Computed values

## Li₄Ag₄Au in I4/mmm
r2SCAN meta-GGA results
average Bader volume of Li: 3.6 Å³
average Bader volume of Ag: 24.7 Å³
average Bader volume of Au: 30.9 Å³

## HfZrAu₂Ga₂ in P6̄m2
r2SCAN meta-GGA results
reflectance at 450 nm: 52 %
reflectance at 550 nm: 54 %
reflectance at 633 nm: 54 %
reflectance at 650 nm: 53 %

## LaCeO₂S in P3m1
r²SCAN shifted to the HSE06 gap results
photon energy hν at the 1 per micron onset of direct absorption: 2.75 eV
computed excess of the optical onset over the energy gap: 0.07 eV
photon energy hν at the 10 per micron onset of direct absorption: 2.84 eV
direct absorption coefficient at 589 nm: 0.00 per μm
limiting efficiency of a 0.5-micrometre-thick solar cell based on the direct absorption spectrum: 7.0 %

## Ba₂UO₂(PO₄)₂ in P1̄
r2SCAN meta-GGA results
K/μ: 2.29
speed of sound (longitudinal): 3.81 km/s
vt: 2.01 km/s
Debye sound velocity vD: 2.24 km/s
Debye temperature: 266 K
lower limit of lattice thermal conductivity: 0.69 W/(m K)

## ScNi₂Al in Fm3̄m
r2SCAN meta-GGA results
Re(ε) at 633 nm: 1.1
imaginary part of the dielectric function at 633 nm: 9.7

## B2 DyMg
r2SCAN meta-GGA results
plasma energy: 4.12 eV
Fermi velocity vF (rms): 3.75 ×10⁵ m/s
ρλ: 11.5 ×10⁻¹⁶ Ω m²

## YScAs₂ in R3̄m
r2SCAN meta-GGA results
reflectance trough wavelength: 400 nm
dip reflectance: 37 %

## GaBrF in P1̄
r2SCAN meta-GGA results
r2SCAN gap without SOC: 3.69 eV

## C28H24O4S4 in P-1
r²SCAN+rVV10 results
cell volume per atom: 10.3 Å3/atom

## Sc₂Zr₂N₃ in C2/m
r2SCAN meta-GGA results
volume-normalised absorption cross-section of a small spherical particle in water over 400–700 nm: 22 μm²/μm³
volume-normalised absorption cross-section of a small spherical particle in water over 700–1350 nm: 7.2 μm²/μm³

## SrCaAl₄ in F4̄3m
r2SCAN meta-GGA results
ε2^inter(3 eV): 11
ε2^inter(5 eV): 4.5

## FeCo4Pt3 in Immm
r2SCAN meta-GGA results
11 component of the elastic stiffness tensor in Voigt notation: 301 GPa
12 component of the elastic stiffness tensor in Voigt notation: 174 GPa
13 component of the elastic stiffness tensor in Voigt notation: 190 GPa
22 component of the elastic stiffness tensor in Voigt notation: 305 GPa
23 component of the elastic stiffness tensor in Voigt notation: 181 GPa
33 component of the elastic stiffness tensor in Voigt notation: 305 GPa